First-principles data

PBEsol on HSE06 geometries predicts that the hydrogen–fluorine complex (Hᵢ–F_O) in B1 MgO (charge +1, spin 1/2, about C3v symmetry, nucleus: Mg with 6 O at 2.08 to 2.12 Å, 3.59 Å from the atom with the most spin, mean of 6 alike) (remark: this charge is never the stable one) has a quadrupole coupling eQVzz/h of ²⁵Mg of 0.61 MHz and a net spin on the atom (in its Voronoi cell) of 0.004 electrons.
r²SCAN on HSE06 geometries predicts that Mg on Ga's site next to Mg on Ga's site in wurtzite GaN in P63mc (charge -1, spin 1/2, about Cs symmetry, nucleus: Mg with 4 N at 2.00 to 2.14 Å, part of the defect, 2.14 Å from the atom with the most spin) has a quadrupole coupling eQVzz/h of ²⁵Mg of 12.2 MHz and a net spin on the atom (in its Voronoi cell) of 0.012 electrons.
r²SCAN on HSE06 geometries predicts that the nitrogen–magnesium complex (N_O–Mg_Al) in theta-Al₂O₃ in C2/m (charge +1, spin 1/2, on the O site with 3 Al at a mean 1.83 Å and the Al site with 6 O at a mean 1.93 Å, about C1 symmetry, nucleus: Mg with 5 O at 1.94 to 2.08 Å, part of the defect, 2.75 Å from the atom with the most spin) has a quadrupole coupling eQVzz/h of ²⁵Mg of 15.2 MHz and a net spin on the atom (in its Voronoi cell) of 0.008 electrons.